Computed values

LDA run on RuRh4Al5 [P4/mmm], (110) surface, 8.4 Å film finished: N(E) within ~0.2 eV of EF = 0.547 states/eV per atom
r²SCAN+D3(BJ) run on Te6As3P5 [Pm] (remark: doubtful: it includes the strain energy of another functional's geometry) finished: heat of formation = 0.2 eV atom⁻¹
GGA-PBEsol run on (101) Ti₄CoGe₃ surface [I4/mcm], 11.0 Å film finished: N(E) within ~0.2 eV of EF = 0.998 states/eV per atom
GGA-PBEsol run on (010) CdHg₂S₃ surface [Cc], 6.2 Å film finished: electron affinity χ = 4.5 eV